First-principles data

According to r²SCAN, CrTa2NbN4 [R3m] has a mass per unit volume of 11.30 g/cc, a mean NN distance of 2.155 angstrom, an a-axis lattice constant of 3.070 angstrom, a unit cell dimension c of 30.39 angstrom and a ⟨dNN⟩ (Ta site, 6-fold coordination) of 2.179 angstrom.

At the HSE06 level, K₄RbCsI₆ [C2/m, monoclinic] shows a mass per unit volume of 3.220 g/cc, a mean NN distance of 3.612 angstrom, an a-axis lattice constant of 26.91 angstrom, a cell parameter along the b axis of 5.161 angstrom, a unit cell dimension c of 8.946 angstrom and an interaxial angle β in the conventional cell of 109.4 deg.

According to r²SCAN+D3(BJ), C₁₂H₁₄N₄O₆Hg [P1̄, triclinic] has a mass per unit volume of 2.377 g/cc, a mean NN distance of 1.180 angstrom, an a-axis lattice constant of 5.005 angstrom, a cell parameter along the b axis of 6.417 angstrom, a unit cell dimension c of 12.45 angstrom and a ⟨dNN⟩ (Hg site, 6-fold coordination) of 2.411 angstrom.

According to r²SCAN, Sn₄CdSe₅ [I4/mmm, tetragonal] has a mass per unit volume of 6.103 g/cc, a mean NN distance of 2.832 angstrom, an a-axis lattice constant of 4.237 angstrom, a unit cell dimension c of 29.76 angstrom and a ⟨dNN⟩ (Se site, 6-fold coordination) of 2.990 angstrom.